formula & system & theory & remark & result \\
\hline
palladium–gold neutral-atom pair in isolation & lowest of the calculated electronic states & scalar-relativistic r²SCAN & - & splitting between the two lowest-energy electron configurations found (R = 2 Å) 0.37 eV; splitting between the two lowest-energy electron configurations found (R = 2.2 Å) 0.33 eV; splitting between the two lowest-energy electron configurations found (R = 2.4 Å) 0.31 eV \\
SiH2(NHtBu)2 adsorbed on hydroxylated bixbyite Y2O3(111), with 3.1 bridging OH per nm² & adsorbed without dissociation, 0.52/nm² & rev-vdW-DF2//r²SCAN+rVV10 & not checked against measurements & ΔE_ads (negative means binding) -1.70 eV \\
cleavage of the Ge–H bond in the germanium cluster model Ge(GeH3)2(OH)–H by HF in aqueous solution & direct reaction in 1 M etchant without forming an adduct, 3 extra explicit solvent waters & LC-ωPBE-D3(BJ)/SMD//B3LYP-D4 & this method missed its lab check; the change with temperature is unreliable; ωB97M-V's barriers for Ge and SiGe are far above those from measured etch rates & common logarithm of the transition-state theory (TST) rate per bond per second in 1 molar etchant at 80 °C -8.0 \\
additional platinum atom in the amorphous Ta36Si14N50 matrix & geometry-optimized from the largest cavities, site average & r2SCAN & a learned potential made the glass & Pt Bader charge in the transition state for the lowest-barrier migration hop -1.06 e; Bader volume of Pt at the transition state of the easiest hop 22.4 Å³; Pt magnetic moment at the saddle point of the easiest hop 0.0 Bohr magnetons; nearest-neighbor distance of Pt at the saddle point of the lowest-barrier hop 2.16 angstrom \\
clean GaAs(001) with the c(4×4)β reconstruction & neutral P atom on As's site, 1.28 nm² simulation cell & HSE06-D3(BJ)//r²SCAN+rVV10 & r2SCAN+rVV10 missed its lab check & segregation energy from the eighth atomic layer to the top atomic layer (negative if favourable) 0.38 eV; segregation energy from the eighth atomic layer to the second atomic layer (a fourfold site next to two anions) (negative if favourable) 0.09 eV; segregation energy from the eighth atomic layer to the second atomic layer (a threefold site next to one anion) (negative if favourable) 0.24 eV; segregation energy from the eighth atomic layer to the fourth atomic layer (negative if favourable) -0.10 eV; segregation energy from the eighth atomic layer to the sixth atomic layer (negative if favourable) 0.01 eV \\
gas-phase reaction of Si(OH) with a free electron to produce Si and the OH⁻ anion & - & B2GP-PLYP-D3(BJ)//ωB97X-D3(BJ) & not checked against measurements & thermodynamic energy threshold E_thr at 0 K 3.28 eV \\
amorphous-phase InGaZnO4 & In atom (bonded to 5 O; to 6 O without the defect; 2.62 Å from the defect) at interstitial H (charge +1; as a hydroxyl; nearest metals Ga at 2.5 Å, In at 2.6 Å, In at 2.7 Å, In at 2.9 Å and Ga at 2.9 Å) & HSE06 on r²SCAN geometries & such values missed their lab check, which had only other elements; a learned potential made the glass; includes a lasting rearrangement of the glass & ¹¹⁵In quadrupole coupling C_Q (eQV_zz/h) 364 MHz \\
amorphous oxide with a metal composition of In:Ga:Zn = 3:1:2 & In atom (bonded to 4 O and 2 H; to 5 O without the defect; 2.05 Å from the defect) at an O vacancy holding two H (charge 0; as two H on metals; the missing O was bonded to 2 In and 1 Ga; nearest metals Ga at 1.8 Å, In at 2.1 Å, In at 2.4 Å, Ga at 3.4 Å and Zn at 3.5 Å) & r2SCAN & not checked against measurements; a learned potential made the glass; with the core hole its sign may differ & initial-state indium 1s core-electron binding energy minus its mean value in the film without defects 0.64 eV; initial-state In 1s core-level shift (CLS) from the same atom's binding energy in the pristine structure 0.28 eV \\